w-aluminum nitride, C substitutional on Al (C_Al), charge state +2, Cs symmetry | DFT (r2SCAN) | ⟨d(C–N)⟩ over 3 N neighbors of the defect C: 1.417 Å | total spin moment m_spin: 1 μB